First-principles data

HSE06@PBE gives the (10-10) surface of MgTe in P6422 (6.5 Å film) an electron affinity of 3.09 eV.
PBE+D3(BJ) gives a 2D sheet of Sb4Se3Te3 in Cm (2 layers) (remark: doubtful) an electron affinity of 4.32 eV.
DFT (PBEsol) predicts that a (100)-oriented SrCu2S2 surface in I4/mmm (11.2 Å film) has an electron affinity of 3.50 eV.
HSE06 hybrid DFT gives a 2D sheet of 1T-HfS2 in P-3m1 (5 layers) an electron affinity of 5.00 eV.